[LAK on r²SCAN geometries] amorphous InGaZnO_x (In/Ga/Zn molar ratio 3/2/1), O atom (bonded to 2 In, 1 Ga and 1 Zn; to 1 In, 1 Ga and 1 Zn without the defect; 3.35 Å from the defect) at an O vacancy holding one H (charge -1; as H on metal; the missing O was bonded to 2 In, 1 Ga and 1 Zn; nearest metals Ga at 2.1 Å, In at 2.1 Å, Zn at 2.4 Å, In at 2.5 Å and In at 3.6 Å) (remark: such values missed their lab check; a learned potential made the glass; metals trap two of the electrons, and in HSE06 such forms are almost never as stable as charge +1; includes a lasting rearrangement of the glass): ¹⁷O QCC (C_Q) = 3.17 MHz
[r²SCAN] amorphous InGaZnO_x (In/Ga/Zn molar ratio 2/2/1), O atom (bonded to 1 Ga and 2 Zn; 3.99 Å from the defect) at interstitial H (charge +1; as a hydroxyl; nearest metals Ga at 2.3 Å, Ga at 2.5 Å, Zn at 2.6 Å, In at 2.7 Å and Zn at 3.2 Å) (remark: not checked against measurements; a learned potential made the glass; without the cell's charged background, about 0.2 eV higher per unit of positive charge; with the core hole its sign may differ): O 1s XPS binding energy shift (initial-state approximation) referenced to the mean of all O sites in the defect-free film = 0.19 eV, O 1s binding energy shift without final-state effects, relative to the same atom in the absence of the defect = 0.06 eV
[HSE06] an adatom of Ga on free-standing monolayer GaS: preferred charge state when the Fermi level lies at the middle of the band gap = 1 e, maximum stable defect charge q_max = 1 e, lower limit of the stable charge-state range = -1 e
[LAK ΔSCF on r²SCAN geometries] InGaZnO4 quenched into the amorphous state at 270 K ps⁻¹, O atom (neighbours Ga at 1.88 Å (which has 4 O), In at 2.18 Å (6 O), In at 2.26 Å (5 O), In at 2.29 Å (5 O); 2.72 Å from the defect) at an O vacancy (charge 0; the missing O was bonded to 2 In and 2 Zn; nearest metals Zn at 1.5 Å, Zn at 1.9 Å, In at 1.9 Å, In at 2.4 Å and Ga at 3.5 Å) (remark: not checked against measurements; a learned potential made the glass): XPS chemical shift ΔEb of the O 1s level relative to its mean in the defect-free film = 0.07 eV